First-principles data

According to HSE, the InZnF6 (11-20) surface (space group R-3) (7.9 Å thick layer) has a vacuum work function of 10.86 eV.
According to r²SCAN, a (101) film of Y5RuAg4 (about 10 Å thick (on the ordered crystal's own axes), with Au for the outermost Ag) has a density of states within about 0.2 eV of the Fermi energy of 0.780 states/eV per atom.
According to HSE, ZrHf3C4 (space group Pm-3m) has a density of states within about 0.4 eV of the Fermi energy of 0.100 states/eV per atom.
At the r2SCAN+D3(BJ)-ATM level, Ag substituting for Zn in Y2ZnAl (space group Fm-3m) (1 in 8) shows a substitution energy of 0.23 eV.
At the GGA-PBEsol level, RhCs4O4 (space group I4/m) (remark: not the ground state) shows a compression modulus of 24 GPa.
According to r²SCAN, the (100) surface of VO2 (space group Cmcm) (8.4 Å film) has a surface energy γ of 1.38 J/m^2.
According to r²SCAN, FeSc2MnO6 (space group R-3) (remark: not the ground state) has a net magnetization of 0.70 μB per atom.
At the LDA level, the InPdMg3 (110) surface (space group C2/m) (8.3 Å thick layer) shows a vacuum work function of 3.47 eV.
According to HSE12, the AlInSrTe4 (100) surface (space group P4/nbm) (4.1 Å thick layer) has a theoretical smallest valence-to-conduction band gap at the same k-point of 2.760 eV.
At the HSE level, the (100) surface of Pb4SnSSe4 (space group I4/m) (19.1 Å film) shows a conduction band minimum below the vacuum level of 3.50 eV.
According to HISS+SOC, a film, in (11-20) orientation, of LaSr2Te3 (film thickness ~9 Å, {110}-oriented with respect to the parent cubic axes, Ba in place of the outermost Sr) has a theoretical bandgap energy of 0.00 eV.
According to r²SCAN, bismuth at the tellurium position (Bi_Te) in Ba2SeTe (space group R-3m) (1/7 substitution) has a cell parameter a of 4.836 Å, a c of 23.96 Å, an avg. dopant–NN distance (6 neighbors) of 3.545 Å and a relative variation of the volume per atom of 0.518 %.
At the optPBE-vdW level, the Mo4V5 (110) surface (space group I4/mmm) (12.9 Å thick layer) (remark: doubtful: it includes the strain energy of another functional's geometry) shows a surface energy γ of 2.72 J/m^2.
At the GGA-PBEsol level, silver at the aluminum position (Ag_Al) (site 2 of 3) in orthorhombic Al6Mn (1/24 substitution) shows a density of states within about 0.4 eV of the Fermi energy of 0.407 states/eV per atom.
According to BEEF-vdW, an ultrathin sheet of tetragonal H4NI (2-layer stack) has an ionization potential of 6.81 eV.
At the r²SCAN level, the Sn2Ta (0001) surface (space group P6222) (4.9 Å thick layer) shows a mean distance to the closest neighbouring atom of 2.822 Å, a z_max − z_min of the slab's atomic positions of 2.932 Å and a shortest interatomic distance of 2.822 Å.